## AcAt3 in P63/m, (0001) surface, 9.8 Å film
SCAN+rVV10 results
remark: doubtful: it includes the strain energy of another functional's geometry
specific surface energy: 0.34 J/m2

## NbAu2Zn3 in P4/mmm, No. 123, (1 0 1)-oriented surface, 11.1 Å film
r2SCAN results
specific surface energy: 1.30 J/m2